formula  space group  case  method  remark  result
SnGe5  C2/m  -  PBE  -  volume 25.9 Å³/atom
Zr2HfS6  P-3m1  (11-20) face, 9.4 Å film  PBEsol  -  ionization potential 5.13 eV
AuCuSnBi  P3m1  (11-20) surface, 6.7 Å film  PBE  -  surface energy 0.57 J/m2
ordered In0.8Al0.2P  Cm  neutral P vacancy (VP) (site 1 of 5), 30-atom cell  HSE06  doubtful  net spin moment of the cell 0.500 μB; largest spin moment on one atom 0.053 μB
ordered Mg0.25Zn0.75O  P3m1  neutral Zn-on-Mg antisite defect (ZnMg), 32-atom cell, from the pure elements  SevenNet-l3i5 (machine-learned potential)  -  formation energy 2.39 eV
ordered InSe0.75S0.25  P3m1  neutral Se vacancy (VSe) (site 3 of 3), 32-atom cell, from the pure elements  PBE+D3(BJ)  -  formation energy 2.21 eV
CaCu5  P6/mmm  Na substituting for Ca, 1 in 6  PET-MAD-S 1.6 (machine-learned potential)  -  substitution energy 1.20 eV
MgO  -  thin (0001)-oriented layer, about 11 Å thick  LDA  -  ionization potential 5.69 eV